Simulation summary

Compound  System  Theory  Remark  Hf 4f7/2 BE shift from the substrate signal [eV]
hydroxyl-covered monoclinic HfO₂(1̄11) with OH densities of 2.3 nm⁻² (terminal) and 2.3 nm⁻² (bridging)  surface Hf atom (bonded to 6 O, and to N of the adsorbate; 1.8 Å below the adsorbate-free surface's top heavy atom; one of 2 alike) beside reacted Hf(NMe2)4 (split into C6H18HfN3 (on Hf and O) and C2H7N (with H from the slab, with no bond to the surface)), surface coverage 0.76 nm⁻²  PBEsol ΔSCF on r2SCAN+rVV10 geometries  its lab check passed, but had no case like this; other products may be lower; less sure for a transition metal in a compound  -0.06